Calculated properties

Crystal & Case & Theory & Remark & Result \\
\hline
transition state for diffusion of F into the Si-terminated C49-TiSi2(021) surface & axes a < c < b, the most weakly bound atom of an adsorbed layer of 9.8 F atoms/nm² (8 per cell), with the others left on the surface, between its most stable site up to 2.37 Å deep and that 2.37 to 4.73 Å deep & rev-vdW-DF2 & the real surface would probably be partly covered by its own adatoms; the saddle leads to a state with a displaced host atom & height of F above the clean surface's top atoms -2.26 Å; distance from F to the nearest Ti 2.10 Å; distance from F to the nearest Si 2.42 Å; distance from F to the nearest other F of the layer 4.27 Å; Bader charge of F -0.82 e \\
F(ads) on the Al-terminated (100) face of NiAl & fluorine in the energetically favored site, area density 1.5 nm⁻² & rev-vdW-DF2 & - & height of F above the clean surface's top atoms 1.88 Å; distance from F to the nearest Al 1.70 Å; Bader charge of F -0.89 e \\
the transition state for diffusion of F into the Mo(100) surface & 1.3 F atoms/nm², between its most stable site on the surface and that up to 2.15 Å deep & rev-vdW-DF2 & - & height of F above the clean surface's top atoms -2.45 Å; distance from F to the nearest Mo 2.04 Å; Bader charge of F -0.81 e \\
subsurface interstitial F under the stepped Rh(211) surface & 1.4 F atoms/nm², most stable site up to 2.15 Å deep & rev-vdW-DF2 & a host atom moved far off its site & height of F above the clean surface's top atoms -1.98 Å; distance from F to the nearest Rh 2.05 Å; Bader charge of F -0.64 e \\